Zr2TiSn2Se10 (P3m1, trigonal), neutral Zr_Sn defect (site 1 of 2), 45-atom cell, from the pure elements
functional: DFT-LDA
remark: doubtful: it includes the strain energy of another functional's geometry
defect formation energy: -2.23 eV

KNa2SbCl6 (R3, rhombohedral), Pb_Na defect (site 1 of 2), 1 in 8
functional: DFT (PBEsol)
net spin magnetic moment per cell: 1 μ_B
largest local spin magnetic moment μ_spin: 0.144 μ_B

ordered Ga0.2Al0.8Sb(100) (I-4m2, tetragonal), 8.7 Å film
functional: HSE06 hybrid DFT
conduction band minimum below the vacuum level: 3.89 eV

ordered Mg0.5Cd0.5Se(11-20) (R-3m, rhombohedral), 7.9 Å film
functional: HSEsol
conduction band minimum below the vacuum level: 4.30 eV

La3Pd2NiSn3 (P-62m, hexagonal)
functional: DFT (PBEsol)
theoretical energy band gap: 0.00 eV

KHgC3N3S3 (P21/m, monoclinic), B_C defect (site 3 of 3), 1 in 12
functional: r2SCANh
theoretical largest energy gap near the Fermi level: 1.557 eV
theoretical energy gap between occupied and unoccupied states: 1.331 eV
net spin magnetic moment per cell: 1 μ_B
largest local spin magnetic moment μ_spin: 0.375 μ_B

Mo2NbVSe8 (Pmm2)
functional: r2SCAN+D3(BJ)
average distance between Nb and its 6 nearest neighbours: 2.573 Å

Ta2WMoN4 (P3m1, trigonal), neutral W_Ta defect (site 2 of 2), 32-atom cell, from the pure elements
functional: DFT-LDA
remark: doubtful: it includes the strain energy of another functional's geometry
defect formation energy: 1.57 eV